First-principles data

amorphous Al2O3 bearing 7.2 fluorine atoms per square nanometer, surface Al atom (bonded to 3 O, and to F of the adsorbate; 2.8 Å below the adsorbate-free surface's top heavy atom) beside reacted XeF2 (split into Xe (with no bond to the surface) and 2 × F (on Al)), surface concentration Γ = 0.90 nm⁻²; r2SCAN on r2SCAN+rVV10 geometries (remark: one small patch, and a learned potential made the glass; the surface is metastable, as it has a lower form; other products may be lower); ground-state Bader charge of Al 2.49 e; net Bader charge of the core-ionized aluminum atom, core-hole charge included 2.97 e